Q: What does ωB97M-V/SMD//B3LYP-D4 with no outer waters give for [InF4(H2O)2]⁻(aq) (geometry: octahedral, multiplicity: 1)?
A: The smallest In–F Wiberg bond index (WBI) is 0.41, the maximum In–F Wiberg bond index is 0.42 and the Wiberg bond index for In–O(aqua) is 0.23.